When the K_Si defect in zinc-blende Ge₀.₅Si₀.₅ [F-43m] is calculated with HSE06, the nearest-neighbour distance d_NN of K (neighbour: Ge), charge +1 is 2.74 Å, the displacement of K from the lattice site in charge state +1 is 1.26 Å, the nearest-neighbour distance d_NN of K (neighbour: Ge), charge 0 is 2.76 Å, the displacement of K from the lattice site in charge state 0 is 1.31 Å, the nearest-neighbour distance d_NN of K (neighbour: Ge), charge -1 is 2.77 Å and the displacement of K from the lattice site in charge state -1 is 1.34 Å.